r2SCAN with the coupling to phonons run on NbBe2C2 (space group P6_3/mmc), spin-orbit: if heavy finished: Sommerfeld coefficient γ in r2SCAN, with any correction for spin-orbit coupling = 10.26 mJ/(mol K²)